First-principles data

In2Ag5F12 [#12]
functional: r2SCAN
46 component of the elastic stiffness tensor in Voigt notation: 5.5 GPa

Ti2Zr2N3 [#12]
functional: r2SCAN
46 component of the elastic stiffness tensor in Voigt notation: -12.3 GPa